DFT results

monoclinic Cd2ZnMgO4 in Cm, #8, 1:1 superlattice | PBE | formation enthalpy: -1.51 eV atom⁻¹
orthorhombic TiPbO3 in Amm2, #38 | PBEsol | ρ: 8.134 g/cm^3 | average distance from each atom to its closest neighbor: 1.985 Å | unit cell dimension a: 3.894 Å | unit cell dimension b: 5.588 Å | unit-cell edge length c: 5.687 Å | average distance d_avg from Pb to the 12 nearest atoms: 2.815 Å; vs experimental value: TiPbO3 (P4mm): density 7.9 g/cm³ (single crystal)
hexagonal PdAgCo2 in P-6m2, #187, 4:4 superlattice | EAM (force field) | cell volume per atom: 13.7 Å^3/atom
trigonal ordered Al0.5Ga0.5Sb in P3m1, #156 | PET-OMat-S (machine-learned potential) | formation enthalpy: -0.14 eV atom⁻¹